Calculated properties

Calculations on Mo substituting for Au in AuIn2 [Fm-3m] (1 in 8) with DFT (PBEsol) (remark: doubtful) yield a substitutional energy of 2.53 eV.